Simulation summary

a single Al adatom on Al(111) with Mg in a quarter of its top layer by transition-state theory on PBEsol with r2SCAN+rVV10's prefactor (remark: not checked against measurements; the added element's arrangement is assumed; the prefactor is assumed, and may be tenfold off) => kex per path, adatom ↔ surface atom (T = 25 °C) 3.3 s⁻¹, kex per path, adatom ↔ surface atom (T = 100 °C) 1100 s⁻¹, kex per path, adatom ↔ surface atom (T = 250 °C) 770000 s⁻¹, kex per path, adatom ↔ surface atom (T = 400 °C) 3e+07 s⁻¹